{"compound": "V2LiF7", "space_group": "P-1", "method": "HISS", "theoretical electronic band gap at the HISS level [eV]": 5.51, "offset of the lowest direct gap above the band gap calculated with HISS [eV]": 0.09}
{"compound": "Pt2Eu", "space_group": "P6_3/mmc", "method": "r²SCAN", "density [g/cm^3]": 15.41, "decomposition energy (negative if stable) [meV per atom]": 67, "cohesive energy [eV atom⁻¹]": 5.51, "DOS at the Fermi level [per eV per atom]": 0.87}
{"compound": "Mn5O8", "space_group": "C2/m", "method": "r²SCAN", "density [g/cm^3]": 5.00, "decomposition energy (negative if stable) [meV per atom]": -13, "cohesive energy [eV atom⁻¹]": 5.06, "measured": "density = 4.85 g/cm³ (monoclinic, 293 K)"}
{"compound": "CrMn2O4", "space_group": "Fd-3m", "system": "double counting: following, kelvin: 600", "method": "PBEsol+DMFT at 600 K, paramagnetic", "paramagnetic bandgap E_g calculated with DMFT [eV]": 1.7, "largest dynamically screened local magnetic moment along a single axis in the paramagnetic phase (DMFT) [Bohr magnetons]": 4.8, "maximum root-mean-square z component of the instantaneous local moment in DMFT [Bohr magnetons]": 4.81}
{"compound": "CsTlI2", "space_group": "P4/mmm", "method": "PBE", "heat of formation [eV atom⁻¹]": -1.07}
{"compound": "EuNaCs2F6", "space_group": "Fm-3m", "method": "r²SCAN", "total magnetic moment per atom [μ_B/atom]": 0.60}
{"compound": "Mn2LaAsF4", "space_group": "P3m1", "method": "r2SCAN+U", "average volume per atom [Å^3/atom]": 17.7}
{"compound": "Gd2NBr2", "space_group": "R-3m", "method": "r2SCAN+rVV10", "total magnetic moment per atom [μ_B/atom]": 2.97}
{"compound": "trilithium heptaphosphide", "space_group": "R3c", "method": "r²SCAN", "heat of formation [eV atom⁻¹]": -0.37}
{"compound": "Y8Ge3I8", "space_group": "P2/m", "method": "r2SCAN+rVV10", "average volume per atom [Å^3/atom]": 33.4}
{"compound": "Y3AsTe2Cl2", "space_group": "Immm", "method": "r2SCAN+rVV10", "heat of formation [eV atom⁻¹]": -2.01}
{"compound": "K2NiAs2", "space_group": "Cmcm", "method": "PBE", "heat of formation [eV atom⁻¹]": -0.43}
{"compound": "Ba2Mn3CuSb4", "space_group": "I-42d", "method": "PBE", "total magnetic moment per atom [μ_B/atom]": 0.40}
{"compound": "FeSrF4", "space_group": "I4/mcm", "method": "PBE", "total magnetic moment per atom [μ_B/atom]": 0.00}
{"compound": "CaIrO4", "space_group": "P2/c", "method": "the learned potential PET-OMATPES", "MLIP energy of the lowest competing structure found relative to the crystal (both relaxed with the same MLIP) [meV per atom]": 57}
{"compound": "Y2MnCrO6", "space_group": "P21/c", "method": "r2SCAN+U", "largest local moment [Bohr magnetons]": 3.30, "magnetisation μ_0M [T]": 0.00, "energetic preference for ferromagnetism over the lowest-lying alternative ordering [meV per magnetic atom]": -4}
{"compound": "NbSrN2", "space_group": "R-3m", "system": "spin polarization neglected", "method": "PBE", "heat of formation [eV atom⁻¹]": -0.94}
{"compound": "PtNiSe2", "space_group": "P4_2/m", "method": "r²SCAN", "average volume per atom [Å^3/atom]": 18.4}
{"compound": "CuNaSe2", "space_group": "Pnnm", "method": "HSE06", "theoretical direct gap E_g^dir [eV]": 1.47}
{"compound": "GaNiTb", "space_group": "P-62m", "method": "PBE", "remark": "4f moments left out", "total magnetic moment per atom [μ_B/atom]": 0.00}
{"compound": "Be2Ta", "space_group": "P6_3/mmc", "method": "r²SCAN", "density [g/cm^3]": 9.61, "decomposition energy (negative if stable) [meV per atom]": 28, "cohesive energy [eV atom⁻¹]": 5.41, "DOS at the Fermi level [per eV per atom]": 0.51, "measured": "Be2Ta (Fd-3m): density = 8.95 g/cm³ (given as specific gravity)"}
{"compound": "Ru4BaKGe4", "space_group": "F222", "method": "r²SCAN", "heat of formation [eV atom⁻¹]": -0.35}
{"compound": "PdNiPbF6", "space_group": "P2_1", "system": "transition: Néel", "method": "r2SCAN linear response, Monte Carlo", "linear-response Néel temperature T_N [K]": 372}
{"compound": "3C-SiC", "space_group": "F-43m", "method": "PBE", "total magnetic moment per atom [μ_B/atom]": 0.00}
{"compound": "MnTlF4", "space_group": "C2/c", "method": "HSE06", "theoretical direct gap E_g^dir [eV]": 3.64}
{"compound": "PtUAs", "space_group": "P-3m1", "method": "r²SCAN", "heat of formation [eV atom⁻¹]": -1.01}
{"compound": "BiCoF6", "space_group": "P42/mcm", "method": "r2SCAN+U", "density [g/cm^3]": 6.24, "decomposition energy (negative if stable) [meV per atom]": 53}
{"compound": "SnBa2B2S6", "space_group": "P-3", "method": "r²SCAN", "theoretical band gap [eV]": 0.67}
{"compound": "Ni7O8", "space_group": "Cmmm", "method": "r2SCAN+U", "density [g/cm^3]": 6.28, "decomposition energy (negative if stable) [meV per atom]": 9}
{"compound": "FeMo2O7", "space_group": "P63/m", "method": "r2SCAN+U", "density [g/cm^3]": 3.12}
{"compound": "CaMn2Si2C", "space_group": "P4/mmm", "method": "r²SCAN", "average volume per atom [Å^3/atom]": 14.3}
{"compound": "IrLi3O4", "space_group": "P-1", "method": "r²SCAN", "heat of formation [eV atom⁻¹]": -1.63}